| Formula | Symmetry | System | Functional | Remark | Result |
|---|---|---|---|---|---|
| initially clean Si(100)-p(2×2) buckled-dimer surface with F at a coverage of 16.9 × 10¹⁴ cm⁻² | - | one impact of a neutral 25 eV Ar atom, incident along the normal, aimed at a point 0.1 Å from the highest Si atom, on a line that passes 1.43 Å from F 0.7 Å above the top and 1.53 Å from F 0.7 Å above the top, slab at 0 K | r2SCAN+rVV10 on r2SCAN geometries | not checked against measurements; one trajectory, not a mean | lasting energy change (of the relaxed slab and whatever left it, at rest, over the untouched slab and the free projectile) 4.65 eV |
| Sb2Te3 | - | recoiling Sb atom, tetradymite structure, bonded to 6 Te, 140-atom cell at 0 K, at r2SCAN+rVV10's lattice, kicked about 3° off [11-20], 43° from pointing at a bonded neighbour, on a line that passes 0.2 Å from the Sb atom 4.3 Å ahead, one trajectory after a recoil of 7.57 eV | RPBE on r2SCAN geometries | not checked against measurements | potential energy over the perfect crystal's (at the trajectory's highest frame) 5.68 eV |
| near-interface O interstitial in the o-HfO2(100)/a-SiO2 stack | - | 4.8 Å into the amorphous SiO2 from interface 1, bonded to 2 Si at charge 0, bonded to 2 Si at charge -2 | TASK | one site in one model; a metastable level in HSE06; the defect moves or rebonds away from this site; its depth differs with its charge; the same calculation in HSE06 missed its lab check | transition level above valence band of orthorhombic HfO2 (0/-1) 2.14 eV; transition level above valence band of orthorhombic HfO2 (-1/-2) 1.70 eV |
| bixbyite indium sesquioxide | Ia-3, cubic | (Mo_In + Mg_In) complex, charge +1, spin 1/2, on the In site with 6 O at a mean 2.18 Å and the In site with 6 O at a mean 2.19 Å, about C1 symmetry, nucleus: Mg with 5 O at 2.04 to 2.18 Å, part of the defect, 3.45 Å from the atom with the most spin | HSE06 | the isotropic part lacks core polarization | isotropic ²⁵Mg hyperfine coupling a -0.47 MHz; axial ²⁵Mg hyperfine coupling b (A∥ = a + 2b) -0.12 MHz |
| gaseous NbCl4(OtBu) | - | name: (tert-butoxo)tetrachloroniobium | r2SCAN-D4//ωB97X-D3(BJ) | not checked against measurements | vertical ionization energy 9.68 eV; vertical electron affinity 2.04 eV; adiabatic electron affinity 2.46 eV; anion vertical detachment energy 2.63 eV |
| zinc diffusing along a symmetric Σ3 (111)[1-10] tilt grain boundary in BCC molybdenum | - | - | PBEsol | the same calculation in r2SCAN missed its lab check | activation energy including any defect formation (along [1-10]) 1.91 eV; activation energy including any defect formation (along [11-2]) 1.91 eV; activation energy in the easiest direction minus the bulk's -2.27 eV; activation energy in the easiest direction minus the bulk's, plus the segregation energy -2.78 eV |
| Ge on Ga's site with added H near the interface of Al2O3 on cation-terminated In0.5Ga0.5As(001) | - | 3.6 Å into the In0.5Ga0.5As from interface 1, the upper cation-terminated (001) face of In0.5Ga0.5As against Al2O3 | r²SCAN | one site in one model; one charge is only metastable; the same calculation in HSE06 missed its lab check | transition level above valence band of In0.5Ga0.5As (+1/0) -0.02 eV |
| a free-standing (110) film of 8 cation layers cut from monoclinic (P21/c) Hf0.5Zr0.5O2 | - | Hf and Zr in alternate planes, with 3 NH3 taken up on each face per 38 Å² cell | r2SCAN+rVV10 | the same calculation in HSE06 missed its lab check; some molecules are loosely bound and turn easily; sensitive to the arrangement of H; the k-mesh can miss a band edge | ionisation energy (from the bulk band edge, face with the higher vacuum level) 5.54 eV; ionisation energy (from the bulk band edge, face with the lower vacuum level) 5.49 eV |
| interstitial hydrogen in amorphous indium gallium zinc oxide (In:Ga:Zn = 2:2:1) | - | 168-atom sample no. 2 | HISS + transition-state theory with r2SCAN prefactors | a learned potential made the glass; the activation energy is too high, to judge by measurements | log10 of the diffusivity's Arrhenius prefactor in cm²/s (charge +1, 100 to 400 °C) -0.3 |
| reaction AlCl* → Al* + Cl* on Al/Rh-terminated RhAl(110) precovered with 5.9 Cl per nm² | - | 1.01 nm² cell | harmonic transition-state theory on optB88-vdW//rev-vdW-DF2 | the same calculation in rev-vdW-DF2 missed its lab check on clean surfaces' barriers; an adsorbed state may be short-lived; only an estimate, as no saddle converged | log10 of the forward rate constant in s⁻¹ (200 °C) -2.4; log10 of the forward rate constant in s⁻¹ (300 °C) 0.2; log10 of the forward rate constant in s⁻¹ (400 °C) 2.0; log10 of the backward rate constant in s⁻¹ (300 °C, per site at unit coverages) 12.1 |
| initially bare anatase TiO2(001), after replacing 5.5 O per nm² by 2 Br each | - | 1.28 nm² cell | r2SCAN+rVV10 | a rebuilt layer, which a real surface needn't reach; the starting surface has a lower form | highest occupied level of the slab's upper half (relative to vacuum) -7.43 eV; lowest unoccupied level of the slab's upper half (relative to vacuum) -6.00 eV |
| hydrogen interstitial defect in a-Sn-Zn-O, Sn/Zn = 1/1 | - | charge 0, with H bonded to Sn at 2.21 Å, and 2.22 Å from the nearest O | r²SCAN | a learned potential made the glass | Bader charge of H -0.08 e |